Calculated properties

## H-terminated Si(100)-(2×1), one H per surface dimer atom, reaction Si-H* + Hf(MeCp)2Me(OMe) → Si-Hf(MeCp)2(OMe)* + CH4 (Hf(MeCp)2Me(OMe) = methoxo(methyl)bis(methylcyclopentadienyl)hafnium), 1.18 nm² of surface per supercell
ωB97M-V//r²SCAN+rVV10 results
remark: not checked against measurements; the gaseous product is hardly bound there
reaction energy from the separated reactants to the adsorbed products: -0.82 eV

## reaction Mo((CH3)3CN)2(N(CH3)2)2* → Mo((CH3)3CN)(N(CH3)2)2* + (CH3)3CN* on Mo/N-terminated β-Mo2N(001)
rev-vdW-DF2 results
remark: this method puts whole depositions too far uphill
reaction energy relative to isolated adsorbed species, without coadsorbate interactions: -0.11 eV

## loss of one H atom from adsorbed CHC(O)CHC(C)O to the Mo(111) surface, leaving CC(O)CHC(C)O* and H*
rev-vdW-DF2 results
remark: not checked against measurements
reaction energy relative to isolated adsorbed species, without coadsorbate interactions: 0.10 eV

## clean (110) facet of Cu, reaction aniline → C6H6N* + H* (by C-H scission), 1.08 nm² of surface per supercell
r²SCAN+rVV10 results
remark: not checked against measurements
reaction energy from the separated reactants to the adsorbed products: -1.15 eV

## clean (110) facet of W, reaction HfCp(NMe2)3 → Hf(C5H5)(NMe2)2* + NMe2* (HfCp(NMe2)3 = (cyclopentadienyl)tris(dimethylamido)hafnium) at a full inhibitor layer of butyl(dimethylamino)dimethylsilane (bound by SiMe2(nBu)(NMe2) → SiC8H20N* + ½ H2; 2.0 per nm²), less one molecule per cell,, 1.48 nm² of surface per supercell
optB88-vdW//r²SCAN+rVV10 results
remark: not checked against measurements; other bonds change too
reaction energy from the separated reactants to the adsorbed products: -1.89 eV

## reaction Cu(acac)* → Cu(CH3C(O)CHC(CH2)O)* + H* on Al-terminated θ-CuAl2(001), acac: acetylacetonate
rev-vdW-DF2 results
remark: this method puts whole depositions too far uphill; the surface itself rearranges
reaction energy relative to isolated adsorbed species, without coadsorbate interactions: 0.48 eV

## the reaction PH* → H* + P* on Si-terminated Mo3Si(110)
rev-vdW-DF2 results
remark: not checked against measurements
reaction energy relative to isolated adsorbed species, without coadsorbate interactions: -0.07 eV

## CHCHC* → CHC* + CH* on Ru(101̄5)
optB88-vdW//rev-vdW-DF2 results
remark: not checked against measurements
reaction energy relative to isolated adsorbed species, without coadsorbate interactions: -0.26 eV